{"compound": "CeNi₂Si₂", "space_group": "No. 139", "method": "HISS", "average DOS within approximately ±0.2 eV of the Fermi level [states/eV per atom]": 0.487}
{"compound": "Hf₂MoPd", "space_group": "No. 225", "method": "PBEsol", "E_f [eV/atom]": -0.4}
{"compound": "Cu₂In", "space_group": "No. 63", "system": "neutral interstitial oxygen (Oᵢ), 36 atoms per supercell", "method": "r²SCAN", "largest atomic shift in the host crystal [Å]": 0.246}
{"compound": "Nb₆SnS₈", "space_group": "No. 147", "system": "selenium at the sulfur position (Se_S) (4-fold site), site fraction 1/24", "method": "N12", "average DOS within approximately ±0.4 eV of the Fermi level [states/eV per atom]": 0.341}
{"compound": "BaPd2Ag4", "space_group": "I4/mmm", "method": "r2SCAN+SOC", "average DOS within approximately ±0.2 eV of the Fermi level [states/eV per atom]": 0.310}
{"compound": "AlB2-type yttrium diboride (101̄1) surface", "system": "thickness t = 11.4 Å", "method": "r²SCAN", "γ_surf [J/m²]": 1.8}
{"compound": "Mo2As3", "space_group": "P21/m", "method": "HSE06", "computed band gap Eg [eV]": 0.0}
{"compound": "AgCuO₂ (010) surface", "space_group": "No. 14", "system": "thickness t = 9.8 Å", "method": "r²SCAN", "average distance from each atom to its closest neighbor [Å]": 1.896, "film thickness measured between the outermost atomic centers [Å]": 9.098, "minimum interatomic distance [Å]": 1.747}
{"compound": "Cd₆HgTe₇", "space_group": "No. 1", "system": "neutral vacancy on the cadmium sublattice (V_Cd) (site 1 of 6), 28-atom simulation cell, with respect to the elemental phases", "method": "LDA", "energy of formation [eV]": 2.2}
{"compound": "TaNb2W4Mo", "space_group": "Pmmm", "system": "Zr substituting for Nb, 1 in 8", "method": "r2SCAN+SOC", "average DOS within approximately ±0.4 eV of the Fermi level [states/eV per atom]": 0.558}
{"compound": "Pt₂NiCuAl₆", "space_group": "No. 156", "method": "r²SCAN", "unit-cell edge length a [Å]": 4.156, "cell length c [Å]": 10.08, "D_calc [g/cc]": 7.423, "average distance from each atom to its closest neighbor [Å]": 2.466, "minimum interatomic distance [Å]": 2.373}
{"compound": "Cs₂LiIrBr₆", "space_group": "No. 164", "method": "LDA", "conduction-band effective mass [m_0]": 1.18}
{"compound": "ScTa₄Fe₅ (110) surface", "space_group": "No. 123", "system": "thickness t = 8.6 Å", "method": "r²SCAN", "magnetic moment per atom [μB/atom]": 0.5}
{"compound": "Pd₃InAs", "space_group": "No. 1", "system": "neutral vacancy on the indium sublattice (V_In) (site 1 of 2), 30-atom simulation cell, with respect to the elemental phases", "method": "OFR2", "remark": "doubtful: it includes the strain energy of another functional's geometry", "energy of formation [eV]": 1.8}
{"compound": "calcium molybdate (110) surface", "space_group": "No. 141", "system": "thickness t = 5.2 Å", "method": "HSE06", "ionization potential [eV]": 8.7}
{"compound": "Ti₃PtO", "space_group": "No. 140", "system": "zirconium at the titanium position (Zr_Ti) (15-fold site), 16.7% Zr doping", "method": "BEEF-vdW", "average DOS within approximately ±0.4 eV of the Fermi level [states/eV per atom]": 1.006}